Simulation summary

We ran DFT-PBEsol on orthorhombic In5N2PAs2 (Imm2) and found that its enthalpy of formation is 0.01 eV/atom.
We ran rVV10 on triclinic Hg3As2I2 (P-1) (remark: doubtful: it relaxed to a cell whose proportions differ from the given one's by over 8%) and found that its enthalpy of formation is -0.22 eV/atom.
We ran DFT (r2SCAN) on tetragonal Cs4GaI5 (I4) and found that its enthalpy of formation is -1.58 eV/atom.
We ran MACE-MPA-0 (machine-learned potential) on hexagonal VPdGe (P-62m) (remark: not the ground state; doubtful: it relaxed to a cell whose proportions differ from the given one's by over 8%) and found that its enthalpy of formation is -0.32 eV/atom.